First-principles data

r²SCAN run on S on the Co site at the Σ5 (310)[001] symmetric tilt GB in CaF₂-type CoSi₂, boundary loaded with 1.12 solute atoms per nm² (remark: not checked against measurements; a lower structure may exist; a lower, rearranged form isn't counted) finished: segregation energy from the same sort of site in bulk CoSi2 (negative if bound) (most stable site) = -0.38 eV